{"formula": "Cd2GeO4", "sg": "C2/m, #12", "xc": "SevenNet-l3i5+D3(BJ) (machine-learned potential)", "energy of formation [eV/atom]": -1.29}
{"formula": "Sr2CuS3 (strontium copper sulfide)", "sg": "Immm, #71", "xc": "PBEsol+DMFT", "largest lasting moment of a d shell in the paramagnet [μB]": 0.029, "largest instantaneous moment of a d shell [μB]": 0.480, "mass enhancement of the quasiparticles": 1.014}
{"formula": "Ba2SeH2", "sg": "P-3m1, #164", "xc": "HSE06", "theoretical band gap [eV]": 2.93}
{"formula": "BaCaCdP2 (barium calcium cadmium phosphide)", "sg": "Cmc21, #36", "xc": "PBEsol", "transverse speed of sound in a polycrystal [km/s]": 2.651, "elastic Debye temperature [K]": 297.0}